First-principles data

L12 TiPd3 (space group Pm-3m)
functional: PBEsol+DMFT
maximum long-time d-shell magnetic moment in the paramagnetic phase: 0.190 μ_B
maximum short-time (τ = 0) d-shell moment: 1.601 μ_B
m*/m_band: 1.220